Calculated properties

Q: What does r2SCAN+rVV10 give for one H2 molecule in GeS$_{2}$ glass (most stable location in one simulation box, center-to-nearest-atom distance in undisturbed glass: 3.36 Å, shortest contact: H···S 3.13 Å) (remark: not checked against measurements; a learned potential made the glass)?
A: The binding energy of the dissolved species in the host (free gas as zero, negative if bound) is -0.10 eV and the zero-point correction to the dissolution energy is 0.05 eV.

Task: estimate the r2SCAN+rVV10 result for monoclinic P21/c ZrO$_{2}$ with 6.25% cation-site Al doping and 1.56% of O sites vacant for charge compensation (film constrained in plane to the (001) net of the polar phase, biaxially strained by -3%, own lowest-energy orientation, alloy modeled by one Zr$_{30}$Al$_{2}$O$_{63}$ SQS).
Answer: volume per cation site 33.50 Å³ and mean biaxial stress (tension positive) -12.2 GPa

Q: What does RPBE//r2SCAN+rVV10 give for the reaction SiH4 → SiH3* + H* (dissociative adsorption) on bare Mo(110) surface (surface cell area 1.12 nm²) (remark: not checked against measurements)?
A: The reactant adsorption energy (negative if bound) is -1.81 eV, the energy of the product relative to the separated reactants is -2.14 eV and the reaction energy ΔE, separated reactants → product, at the most favorable site found is -2.21 eV.

Task: estimate the r2SCAN+rVV10 result for tetrakis(dimethylamido)molybdenum adsorbed on a full inhibitor layer of butanethiol (bound by BuSH → C4H9* + S* + ½ H2; 2.7 per nm²) on bare W(110) surface (1.48 nm² surface unit cell).
Answer: shortest H(molecule)–H(inhibitor) distance 2.14 Å, z-position of the precursor Mo relative to the top heavy atom of the undisturbed layer 2.4 Å and adsorbate net charge from Bader analysis 0.20 e

Q: What does r2SCAN on HSE06 geometries give for N on Al's site in wurtzite AlN (P63mc) (charge +1, spin 1/2, about Cs symmetry, nucleus: N with 3 Al at 1.81 to 1.82 Å, 2.53 Å from the atom with the most spin)?
A: The C$_{Q}$(¹⁴N) is -0.30 MHz and the Voronoi spin population of the atom is 0.112 electrons.

Task: estimate the r²SCAN result for O at the Σ19 (331) symmetric tilt boundary about the [1$\bar{1}$0] axis in fcc Cu (1.11 nm² per solute atom) (remark: this method missed its lab check).
Answer: min E$_{seg}$ vs. interstitial solute in bulk Cu (E$_{seg}$ < 0: segregation favored) -1.04 eV

Task: estimate the HSE result for interstitial H near the interface of amorphous SiO2 on amorphous InGaZnO4 (4.1 Å into the amorphous SiO2 from interface 2, bonded to 1 O at charge +1, bonded to 1 Si at charge -1, Fermi level at the VBM of amorphous InGaZnO4, against H2 molecules) (remark: one site in one model; not checked against measurements).
Answer: ΔH$_{f}$ (q = +1) -2.40 eV and ΔH$_{f}$ (q = 0) 2.30 eV

Task: estimate the r²SCAN result for substitutional P on the Si site at a stacking fault on the (110) plane in tetragonal WSi$_{2}$ (I4/mmm) (one half-crystal displaced by 1/4[1$\bar{1}$1] relative to the other).
Answer: Bader charge on P at the site closest to the fault plane -0.80 e, d$_{NN}$(P), site closest to fault plane 2.55 Å, Q$_{Bader}$(P), far from the fault -0.79 e, P nearest-neighbour distance far from the fault plane 2.559 Å and relaxation volume at a bulk-like site far from the fault plane -0.4 Å³